r2SCAN meta-GGA run on Ba2UN3 (Cmme) finished: occupation n_2p per N atom = 4.0, occupied N 2p band center relative to the valence band maximum = -2.80 eV
r2SCAN meta-GGA run on Li6HgSn (R-3m) finished: calculated band gap in the presence of spin-orbit coupling = 0.00 eV
r²SCAN+rVV10 run on 1T-TaS2 (P-3m1) finished: modulus of elasticity in shear = 34.8 GPa, E = 84.4 GPa, transverse contraction ratio = 0.21, density = 6.97 g/cm³, bulk modulus B = 38.5 GPa, A^U = 4.3; vs experimental value: density = 7.1 g/cm³ (1s, pycnometry)
r2SCAN meta-GGA run on CaIrPt (Imma) finished: modulus of elasticity in shear = 77.6 GPa, E = 202 GPa, transverse contraction ratio = 0.30, density = 13 g/cm³, bulk modulus B = 166 GPa, A^U = 0.32
r2SCAN meta-GGA run on Y2FeIrGa4 (Amm2) finished: formation enthalpy = -0.62 eV per atom
r2SCAN meta-GGA run on Sc12Ni6Te (Im-3) finished: number of electrons per f.u. not assigned to any atom = 0.81
r2SCAN meta-GGA run on Ba3Pt2Zn4 (C2/m) finished: DOS at E_F = 0.61 per eV per atom
r²SCAN+rVV10 run on CuTa2Se6 (C2/m) finished: average Cu Bader charge = 0.42 e, average Ta Bader charge = 1.81 e, average Se Bader charge = -0.67 e
r²SCAN+rVV10 run on C12H11CuIN3O (P-1) finished: density of states effective mass for electrons = 5.4 m0, effective density of states for electrons at room temperature = 3.1e+20 cm⁻³, energy offset of the second conduction band from the first = 0.01 eV, m_h* (DOS) = 22 m0, 300 K effective density of valence-band states N_V = 2.6e+21 cm⁻³, valence-band separation E_v1 − E_v2 = 0.02 eV
r2SCAN meta-GGA run on YMg2Cu9 (P6_3/mmc) finished: bare Drude plasma energy = 4.67 eV, minimum unscreened plasma energy over polarizations = 3.72 eV, plasmonic figure of merit −ε′/ε″ at 633 nm = 1.6, α_s (opaque sample) = 22 %, daylight transmittance of a 10 nm film = 38 %, ⟨ε_2^inter⟩ (800–2500 nm) = 51
r2SCAN meta-GGA run on CaY2O4 (Cmcm) finished: average atomic basin volume of calcium from Bader analysis = 12.2 Å3, average atomic basin volume of yttrium from Bader analysis = 12.4 Å3, average atomic basin volume of oxygen from Bader analysis = 15.4 Å3
r2SCAN meta-GGA run on Fe6Pd5Pt (Immm) finished: calculated band gap in the presence of spin-orbit coupling = 0.00 eV
r²SCAN+rVV10 run on Li2BaSb2 (I4/mmm) finished: occupation n_5p per Ba atom = 6.0, occupied Ba 5p band center relative to the valence band maximum = -14.07 eV, occupation n_5s per Sb atom = 1.7, occupied Sb 5s band center relative to the valence band maximum = -9.17 eV, occupation n_5p per Sb atom = 4.4, occupied Sb 5p band center relative to the valence band maximum = -2.32 eV
GW (G₀W₀@r²SCAN) run on Na4TeO5 (P-1) finished: calculated minimum vertical gap between the valence and conduction bands = 5.41 eV, Z factor at the valence band edge = 0.77, quasiparticle renormalization factor Z at the CBM = 0.84, calculated band gap in the presence of spin-orbit coupling = 5.27 eV, calculated E_g^dir (with SOC) = 5.42 eV
r2SCAN meta-GGA run on MnPtCuZn (F-43m) finished: first-neighbor distance r(Mn–Cu) = 2.61 angstrom, first-neighbor distance r(Mn–Zn) = 2.61 angstrom, first-neighbor distance r(Pt–Cu) = 2.61 angstrom
r2SCAN meta-GGA run on HfPd2Bi (P4/mmm) finished: average atomic basin volume of hafnium from Bader analysis = 13.5 Å3, average atomic basin volume of palladium from Bader analysis = 20.2 Å3, average atomic basin volume of bismuth from Bader analysis = 24.6 Å3